Q: What does LDA give for InGaAl4P6 in P3m1 (remark: doubtful: the cell and its end members may not have kept one structure)?
A: The ΔE_mix vs. P3m1 GaAl₂P₃ and P3m1 InAl₂P₃ is 3.887 meV/atom.